Simulation summary

crystal; space group; case; theory; ionisation energy by HSE06 [eV]; electron affinity by HSE06 [eV]
Bi2SeS2; R-3m; (0001) facet; HSE06, as a correction to r²SCAN+rVV10; 6.57; 5.22